DFT results

formula	space group	functional	formation energy [eV/atom]
Cs2HgPb	Cmcm	r²SCAN	-0.33
KRaY(BO3)2	R3m	r²SCAN	-3.02
SnB2S4	P21/c	r²SCAN	-0.48
NbFe4Cu	F-43m	r²SCAN	0.09
Mg2RuIrP2	Ibam	r²SCAN	-0.60
AgZn6Al5	C2/m	r²SCAN	0.03
ScTi2Ga4	I4/mmm	r²SCAN	-0.58
VRh3	Pm-3m	r²SCAN	-0.41